Computed values

Crystal	Space group	Method	Remark	Energy of formation [eV/atom]
GaZnTiHf	I-4m2	DFT-LDA	-	-0.37
HfRb2F6	Fm-3m	r2SCAN meta-GGA	-	-3.70
AlNiRuTa	P4mm	r2SCAN meta-GGA	-	-0.48
MgGe2	R-3m	DFT-LDA	-	-0.07
ScB3N4	P-4m2	r2SCAN meta-GGA	-	-0.94
AgAlS2	P3m1	r2SCAN meta-GGA	-	-0.86
Hg2Pb2S3Se	R-3m	DFT (PBEsol)	-	-0.30
NiPt2Mo	P4/mmm	r2SCAN+rVV10	-	-0.10
GaMoTi2	Fm-3m	DFT-LDA	-	-0.39
ScZrN	P-6m2	PET-OMAD-S (machine-learned potential)	-	-1.40
LiKTe	P-6m2	BLYP	-	-1.16
PtNi3Al4	Cmmm	DFT-LDA	-	-0.77
ZrKRb2OF5	I4mm	HSE06 hybrid DFT	-	-3.24
YCs2SbTe4	P2/m	DFT-LDA	doubtful: it includes the strain energy of another functional's geometry	-0.96
TiHfSi	Ima2	r2SCAN meta-GGA	-	-0.73
Pt3CaSr2Si6	C2/m	AM05	doubtful: it includes the strain energy of another functional's geometry	-0.75